an oxygen vacancy near the a-Al2O3/β-Ga2O3(-201) interface (3.4 Å deep in the a-Al2O3 layer measured from interface 1, bonded to 3 Al) was studied in HSE06 (remark: one site in one model; one charge is only metastable; a lower structure may be missing; this method missed its lab check; includes rebonding), where its vertical level above valence band of β-Ga2O3 (charge +1 to +2) equals 1.31 eV, its relaxation energy after the vertical transition (charge +1 to +2) equals 3.17 eV and its mass-weighted displacement ΔQ between the charge states (+2/+1) equals 8.5 amu^½ Å.